First-principles data

Zn3Se2Te in P3m1, #156 was studied in HSE, where its calculated minimum direct band gap equals 1.474 eV and its harmonic mean of the directional hole effective masses equals 0.285 m_0. Within r²SCAN, tellurium(VI) oxide (TeO3) in Pnna, #52 is found to have a calculated minimum direct band gap of 2.190 eV. Within AM05, CaMgGe2P4 in I-4, #82 is found to have a calculated minimum direct band gap of 0.886 eV. Within HSE, Cd3Mg2S3Te2 in R3m, #160 (uniaxial strain ε = +1.6% along [11-20]) is found to have a calculated minimum direct band gap of 0.997 eV, a ΔE vs. the undeformed cell of 1.065 meV atom⁻¹ and a uniaxial stress (tension positive) of 0.752 GPa. YGa3N4 in Pmm2 was studied in TPSSh, where its calculated minimum direct band gap equals 2.392 eV. Within TASK, K3In2Br5 in I4/mmm (+3.38% shear strain between [110] and [001]) (remark: doubtful: the differences between the cells may be largely numerical noise or rounding) is found to have a calculated minimum direct band gap of 3.440 eV. MgYNO in Pmc21 was studied in DD-r²SCANH, where its calculated minimum direct band gap equals 3.391 eV. Zn2CdBeO4 in R3m, #160 was studied in HSE, where its calculated minimum direct band gap equals 1.908 eV.